Q: What does MS-PBEl give for a neutral Au self-interstitial (Au<sub>i</sub>) in orthorhombic Mg<sub>5</sub>AuZn<sub>2</sub> intermetallic [Fmmm] (supercell size: 32 atoms)?
A: The electronic density of states near the Fermi level (within about 0.4 eV) is 0.309 states/eV per atom.

Task: estimate the DFT-PBEsol result for a (001)-oriented film of CsAgCl<sub>2</sub> (cesium silver chloride) (thickness of about 11 Å, with substitution of the outermost Ag by Na).
Answer: ionization potential (IP) 5.36 eV